DFT-PBEsol predicts that CoCuAu8 (Cmmm) (remark: not the ground state) has a polycrystalline transverse sound velocity of 1.352 km s⁻¹ and a ΘD (elastic) of 181.8 K.